r²SCAN+SOC gives the point defect Mg<sub>Be</sub> (site 2 of 2) in Be<sub>2</sub>SnSiAs<sub>4</sub> in I-4 (substituted fraction x = 1/10) (remark: doubtful: it includes the strain energy of another functional's geometry) a substitutional energy of -0.37 eV. r2SCAN meta-GGA predicts that the neutral point defect H<sub>i</sub> in iron chromite (FeCr<sub>2</sub>O<sub>4</sub>) in Cmcm (42-site supercell) has a density of states within about 0.4 eV of the Fermi energy of 0.241 states/eV per atom, a spin polarization near the Fermi level of 5.12 %, a net spin magnetization integrated over the cell of 0.445 μB and a largest atomic spin magnetic moment of 3.535 μB. HSE06 hybrid DFT gives the neutral point defect Cu<sub>i</sub> in cubic barium stannate in Pm-3m (40-atom cell, chemical potentials of the pure elements) (remark: doubtful: it includes the strain energy of another functional's geometry) a defect formation enthalpy ΔH<sub>f</sub> of 4.57 eV. r2SCAN meta-GGA predicts that the (110) surface of Ti3Ta2Ru4Co in P4mm (8.6 Å film) has a WF of 4.55 eV. PET-OMAD-S (machine-learned potential) predicts that a (10-10) slab of pentacopper silicide (Cu<sub>5</sub>Si) in P-62m (7.6 Å slab) has a surface energy of 1.73 J m⁻². DFT (PBEsol) gives the (110) surface of chalcopyrite CuGaTe2 in I-42d (4.2 Å film) an E<sub>vac</sub> − E<sub>CBM</sub> of 3.80 eV. r²SCAN+D3(BJ) predicts that the MgHg<sub>3</sub>ZnTe<sub>5</sub>(11-20) surface in R3m (6.8 Å slab) has an E<sub>vac</sub> − E<sub>CBM</sub> of 3.85 eV. DFT (PBEsol) predicts that the neutral point defect V<sub>Fe</sub> (site 1 of 3) in MnFe<sub>4</sub>Pt<sub>3</sub>Ni<sub>4</sub> in Pmmm (48-site supercell) has a density of states within about 0.4 eV of the Fermi energy of 0.948 states/eV per atom, a spin polarization near the Fermi level of -27.99 %, a net spin magnetization integrated over the cell of 69.95 μB and a largest atomic spin magnetic moment of 3.393 μB. r²SCAN+D3(BJ)-ATM gives Ag7Cu in Cmmm a density of states within about 0.4 eV of the Fermi energy of 0.249 states/eV per atom. r2SCAN meta-GGA gives Na2ZrTeO6 in R-3 a m<sub>e</sub>* of 0.52 m0. HSE06 hybrid DFT predicts that the Ag<sub>2</sub>Al(010) surface in P2<sub>1</sub>/m (7.5 Å slab) has a computed bandgap of 0.00 eV. HSE06 hybrid DFT predicts that the La<sub>4</sub>CuZn(110) surface in P4/mmm (7.9 Å slab) has a density of states within about 0.2 eV of the Fermi energy of 0.738 states/eV per atom. r2SCAN meta-GGA gives the Ti<sub>5</sub>Fe<sub>4</sub>Ga(101) surface in P4/mmm (11.5 Å slab) a computed bandgap of 0.00 eV. DFT (PBEsol) gives PtCo2CuRuAl5 in Cm a density of states within about 0.4 eV of the Fermi energy of 0.623 states/eV per atom and an alloy formation enthalpy from the C2/m parent compounds PtCo<sub>2</sub>Cu<sub>2</sub>Al<sub>5</sub> and PtCo<sub>2</sub>Ru<sub>2</sub>Al<sub>5</sub> of -1.273 meV atom⁻¹. rev-vdW-DF2 predicts that the (101) surface of BaY2O2 in I4/mmm (7.7 Å film) has a density of states within about 0.2 eV of the Fermi energy of 0.668 states/eV per atom. SCAN predicts that HfZrSSe<sub>3</sub> in Cm has a computed minimum direct band gap of 0.807 eV. HSEsol+SOC gives half-Heusler ZrNiGe in F-43m a m<sub>e</sub>* of 0.50 m0. PET-MAD-S 1.6 (machine-learned potential) gives the point defect Pb<sub>Sb</sub> in La<sub>3</sub>CSb in P6<sub>3</sub>/mmc (substituted fraction x = 1/6) a substitutional energy of 0.78 eV. r2SCAN meta-GGA predicts that the neutral point defect V<sub>Y</sub> in Y<sub>3</sub>PdZn<sub>3</sub>Ge<sub>2</sub> in P31m (54-site supercell) has an average outward breathing displacement of the defect's nearest neighbours of -0.045 angstrom and a maximum atomic displacement in the host lattice of 0.094 angstrom. r²SCAN+rVV10 gives yttrium oxyselenide (Y<sub>2</sub>O<sub>2</sub>Se) in I4/mmm a volume per atom of 17.4 Å³/atom. r²SCAN+D3(BJ)-ATM gives the neutral point defect V<sub>Pd</sub> (site 4 of 4) in Ca<sub>3</sub>MgPd<sub>8</sub> in Cm (36-site supercell) a density of states within about 0.4 eV of the Fermi energy of 0.482 states/eV per atom. PBEsol+D3(BJ) gives Bi substituting for Po in La2S2Po in P-3m1 (1 in 6) (remark: doubtful: the moment doesn't fit the electron count, so bands are partly filled on this k-mesh) a net spin magnetization integrated over the cell of 0.513 μB and a largest atomic spin magnetic moment of 0.303 μB. DFT (PBEsol) gives the point defect N<sub>S</sub> (site 7 of 7) in MgZn<sub>6</sub>S<sub>7</sub> in R3m (substituted fraction x = 1/21) (remark: doubtful) a net spin magnetization integrated over the cell of 0.398 μB and a largest atomic spin magnetic moment of 0.120 μB. DFT (PBEsol) predicts that HfZrNi<sub>2</sub>GaSb in Fdd2 (remark: doubtful) has a m<sub>e</sub>* of 0.54 m0. BEEF-vdW gives the point defect P<sub>Se</sub> in SrFe<sub>2</sub>OSe<sub>2</sub> in Pmmn (substituted fraction x = 1/8) (remark: not the ground state; doubtful: the moment doesn't fit the electron count, so bands are partly filled on this k-mesh) a net spin magnetization integrated over the cell of 28.67 μB and a largest atomic spin magnetic moment of 3.355 μB. vdW-DF-cx predicts that the point defect Ir<sub>Nb</sub> in Nb<sub>3</sub>Au in Pm-3n (substituted fraction x = 1/24) (remark: doubtful: it includes the strain energy of another functional's geometry) has a substitutional energy of -0.53 eV. r2SCAN meta-GGA predicts that the neutral point defect H<sub>i</sub> in SrRh<sub>2</sub>SiAs in I4mm (25-site supercell) has a density of states within about 0.4 eV of the Fermi energy of 0.505 states/eV per atom. r2SCAN meta-GGA predicts that the neutral point defect V<sub>Mg</sub> in Ca<sub>3</sub>MgO<sub>4</sub> in Pmmm (32-site supercell) has an average outward breathing displacement of the defect's nearest neighbours of 0.242 angstrom and a maximum atomic displacement in the host lattice of 0.329 angstrom. DFT (PBEsol) predicts that the YAlCO(11-20) surface in R-3m (6.9 Å slab) has an E<sub>vac</sub> − E<sub>CBM</sub> of 2.20 eV. MACE-MPA-0 (machine-learned potential) gives the Rh<sub>3</sub>Pd(100) surface in I4/mmm (7.6 Å slab) a surface energy of 2.05 J m⁻². PET-MAD-S 1.6 (machine-learned potential) gives the (11-20) surface of KBaBi in P63/mmc (12.1 Å film) a surface energy of 0.43 J m⁻². DFT (PBEsol) gives the point defect Hf<sub>Y</sub> in Y<sub>2</sub>PdGa in Fm-3m (substituted fraction x = 1/16) a substitutional energy of 0.43 eV.